DFT results

With DFT-r2SCAN, we obtain for tetragonal RhNiAs (#129) a real dielectric function ε1(633 nm) of 4.3 and an imaginary part of the dielectric constant at a wavelength of 633 nm of 23.